Simulation summary

Task: estimate the r2SCAN meta-GGA result for monoclinic Cu2K3RbSb2 (Pm, monoclinic) (remark: without LO-TO splitting).
Answer: top zone-centre optical mode 244 cm⁻¹

Q: What does GGA-PBEsol give for tetragonal Al3PtRh2 (P4/mmm, tetragonal) (fixed Rh2CuAl3 cell)?
A: The ρλ along the c-axis is 8.714 10⁻¹⁶ Ω m².